{"compound": "TiSi3C4", "space_group": "P3m1, No. 156", "method": "AM05", "remark": "doubtful: it includes the strain energy of another functional's geometry", "formation energy [eV per atom]": -0.13}
{"compound": "TiAu2Cd", "space_group": "Fm-3m, No. 225", "method": "PET-OMat-S (machine-learned potential)", "formation energy [eV per atom]": -0.31}
{"compound": "TaIrSn", "space_group": "F-43m", "method": "GGA-PBEsol", "formation energy [eV per atom]": -0.51}
{"compound": "Mg2Sc2Ag3Zn", "space_group": "P-4m2, No. 115", "method": "PET-OMat-S (machine-learned potential)", "formation energy [eV per atom]": -0.30}